RaGdCuSe3 (space group Cmcm) by r2SCAN+rVV10 → V$_{zz}$ at the Ra nucleus -5.24 ×10²¹ V/m², Ra quadrupolar asymmetry parameter η$_Q$ 0.58, V$_{zz}$ at the Gd nucleus 3.14 ×10²¹ V/m², Gd quadrupolar asymmetry parameter η$_Q$ 0.70, absolute value of eQV_zz/h at the gadolinium nucleus 96.6 MHz, highest nuclear quadrupole resonance frequency of gadolinium 52.1 MHz
YCuMnTe3 (space group Cmcm) by r2SCAN+rVV10 → V$_{zz}$ at the Mn nucleus 6.13 ×10²¹ V/m², Mn quadrupolar asymmetry parameter η$_Q$ 0.50, absolute value of eQV_zz/h at the manganese nucleus 48.9 MHz, highest nuclear quadrupole resonance frequency of manganese 14.0 MHz
LaAg$_5$ (space group P6/mmm, #191) by r²SCAN → V$_{zz}$ at the La nucleus 8.21 ×10²¹ V/m², La quadrupolar asymmetry parameter η$_Q$ 0.00, absolute value of eQV_zz/h at the lanthanum nucleus 40.9 MHz, highest nuclear quadrupole resonance frequency of lanthanum 8.77 MHz
PdPt5Te12 (space group C2/m) by r2SCAN+rVV10 → V$_{zz}$ at the Pd nucleus 2.75 ×10²¹ V/m², Pd quadrupolar asymmetry parameter η$_Q$ 0.07, absolute value of eQV_zz/h at the palladium nucleus 43.9 MHz, highest nuclear quadrupole resonance frequency of palladium 13.2 MHz
YCu$_2$Te$_3$ (space group C2/m, #12) by r2SCAN+rVV10 → V$_{zz}$ at the Y nucleus -3.14 ×10²¹ V/m², Y quadrupolar asymmetry parameter η$_Q$ 0.09
Ti$_2$NiN (space group Cmcm, #63) by r²SCAN → V$_{zz}$ at the Ni nucleus -2.03 ×10²¹ V/m², Ni quadrupolar asymmetry parameter η$_Q$ 0.63, absolute value of eQV_zz/h at the nickel nucleus 7.96 MHz, highest nuclear quadrupole resonance frequency of nickel 4.24 MHz, V$_{zz}$ at the N nucleus -0.22 ×10²¹ V/m², N quadrupolar asymmetry parameter η$_Q$ 0.07
YSF (yttrium fluorosulfide) (space group Pnma, #62) by r²SCAN → V$_{zz}$ at the F nucleus -1.94 ×10²¹ V/m², F quadrupolar asymmetry parameter η$_Q$ 0.25
K2Pa2USe6 (space group C2/m) by r2SCAN+rVV10 → V$_{zz}$ at the K nucleus -1.17 ×10²¹ V/m², K quadrupolar asymmetry parameter η$_Q$ 0.06, absolute value of eQV_zz/h at the potassium nucleus 1.71 MHz, highest nuclear quadrupole resonance frequency of potassium 0.855 MHz
TcI$_3$Cl (space group C2/m, #12) by r2SCAN+rVV10 → V$_{zz}$ at the Tc nucleus -12.7 ×10²¹ V/m², Tc quadrupolar asymmetry parameter η$_Q$ 0.17, absolute value of eQV_zz/h at the technetium nucleus 39.5 MHz, highest nuclear quadrupole resonance frequency of technetium 6.56 MHz, V$_{zz}$ at the Cl nucleus 14.3 ×10²¹ V/m², Cl quadrupolar asymmetry parameter η$_Q$ 0.01
Hf$_3$NiIr$_2$Zn$_2$Al (space group Amm2, #38) by r²SCAN → V$_{zz}$ at the Ni nucleus 2.91 ×10²¹ V/m², Ni quadrupolar asymmetry parameter η$_Q$ 0.33, absolute value of eQV_zz/h at the nickel nucleus 11.4 MHz, highest nuclear quadrupole resonance frequency of nickel 5.80 MHz, V$_{zz}$ at the Zn nucleus 2.22 ×10²¹ V/m², Zn quadrupolar asymmetry parameter η$_Q$ 0.18
RuZn$_5$ (space group Cmmm, #65) by r²SCAN → V$_{zz}$ at the Ru nucleus -5.48 ×10²¹ V/m², Ru quadrupolar asymmetry parameter η$_Q$ 0.25, absolute value of eQV_zz/h at the ruthenium nucleus 61.0 MHz, highest nuclear quadrupole resonance frequency of ruthenium 18.1 MHz
FeAl$_2$TeO$_8$ (space group Cmmm, #65) by r2SCAN+U → V$_{zz}$ at the Te nucleus 4.96 ×10²¹ V/m², Te quadrupolar asymmetry parameter η$_Q$ 0.07
SrSn$_3$Se$_4$ (space group Pm, #6) by r2SCAN+rVV10 → V$_{zz}$ at the Sr nucleus 3.87 ×10²¹ V/m², Sr quadrupolar asymmetry parameter η$_Q$ 0.74, absolute value of eQV_zz/h at the strontium nucleus 28.6 MHz, highest nuclear quadrupole resonance frequency of strontium 4.54 MHz
LuCuS$_2$ (space group Pnma, #62) by r²SCAN → V$_{zz}$ at the Lu nucleus -1.97 ×10²¹ V/m², Lu quadrupolar asymmetry parameter η$_Q$ 0.91, absolute value of eQV_zz/h at the lutetium nucleus 166 MHz, highest nuclear quadrupole resonance frequency of lutetium 32.5 MHz, V$_{zz}$ at the Cu nucleus -3.24 ×10²¹ V/m², Cu quadrupolar asymmetry parameter η$_Q$ 0.18
CaAg$_2$RhF$_8$ (space group P2/m, #10) by r²SCAN → V$_{zz}$ at the Rh nucleus -6.50 ×10²¹ V/m², Rh quadrupolar asymmetry parameter η$_Q$ 0.19
LiNpSn$_2$Br$_8$ (space group P2/m, #10) by r2SCAN+U → V$_{zz}$ at the Li nucleus 0.09 ×10²¹ V/m², Li quadrupolar asymmetry parameter η$_Q$ 0.06, absolute value of eQV_zz/h at the lithium nucleus 0.087 MHz, highest nuclear quadrupole resonance frequency of lithium 0.043 MHz, V$_{zz}$ at the Sn nucleus 4.48 ×10²¹ V/m², Sn quadrupolar asymmetry parameter η$_Q$ 0.90
NiRh2B (space group Pnma) by r²SCAN → V$_{zz}$ at the Ni nucleus -0.51 ×10²¹ V/m², Ni quadrupolar asymmetry parameter η$_Q$ 0.37, absolute value of eQV_zz/h at the nickel nucleus 2.01 MHz, highest nuclear quadrupole resonance frequency of nickel 1.03 MHz, V$_{zz}$ at the Rh nucleus -2.75 ×10²¹ V/m², Rh quadrupolar asymmetry parameter η$_Q$ 0.70
ordered PtGa$_{0.75}$Al$_{0.25}$ (space group R3, #146) by r²SCAN → V$_{zz}$ at the Ga nucleus -3.95 ×10²¹ V/m², Ga quadrupolar asymmetry parameter η$_Q$ 0.22, absolute value of eQV_zz/h at the gallium nucleus 16.3 MHz, highest nuclear quadrupole resonance frequency of gallium 8.23 MHz, V$_{zz}$ at the Al nucleus -1.56 ×10²¹ V/m², Al quadrupolar asymmetry parameter η$_Q$ 0.00
LaYMg$_2$ (space group P4/mmm, #123) by r²SCAN → V$_{zz}$ at the Mg nucleus -0.05 ×10²¹ V/m², Mg quadrupolar asymmetry parameter η$_Q$ 0.00, absolute value of eQV_zz/h at the magnesium nucleus 0.255 MHz, highest nuclear quadrupole resonance frequency of magnesium 0.077 MHz
Ca$_3$Ag$_2$InAl$_6$ (space group R$\bar{3}$m, #166) by r²SCAN → V$_{zz}$ at the Al nucleus 0.78 ×10²¹ V/m², Al quadrupolar asymmetry parameter η$_Q$ 0.25, absolute value of eQV_zz/h at the aluminum nucleus 2.75 MHz, highest nuclear quadrupole resonance frequency of aluminum 0.815 MHz
CrFeSb$_4$ (space group P2/m, #10) by r²SCAN → V$_{zz}$ at the Cr nucleus -2.34 ×10²¹ V/m², Cr quadrupolar asymmetry parameter η$_Q$ 0.15, absolute value of eQV_zz/h at the chromium nucleus 8.47 MHz, highest nuclear quadrupole resonance frequency of chromium 4.25 MHz, V$_{zz}$ at the Fe nucleus -8.68 ×10²¹ V/m², Fe quadrupolar asymmetry parameter η$_Q$ 0.60
Sc$_2$Ru$_5$B$_4$ (space group Pbam, #55) by r²SCAN → V$_{zz}$ at the Sc nucleus -2.71 ×10²¹ V/m², Sc quadrupolar asymmetry parameter η$_Q$ 0.44, absolute value of eQV_zz/h at the scandium nucleus 14.4 MHz, highest nuclear quadrupole resonance frequency of scandium 3.02 MHz
TiMnCo (space group Imma, #74) by r²SCAN → V$_{zz}$ at the Ti nucleus 1.79 ×10²¹ V/m², Ti quadrupolar asymmetry parameter η$_Q$ 0.03, absolute value of eQV_zz/h at the titanium nucleus 10.7 MHz, highest nuclear quadrupole resonance frequency of titanium 2.29 MHz, V$_{zz}$ at the Mn nucleus -4.93 ×10²¹ V/m², Mn quadrupolar asymmetry parameter η$_Q$ 0.20
NaMgBr2Cl (space group Cmcm) by r²SCAN → V$_{zz}$ at the Cl nucleus 6.34 ×10²¹ V/m², Cl quadrupolar asymmetry parameter η$_Q$ 0.81, absolute value of eQV_zz/h at the chlorine nucleus 12.5 MHz, highest nuclear quadrupole resonance frequency of chlorine 6.92 MHz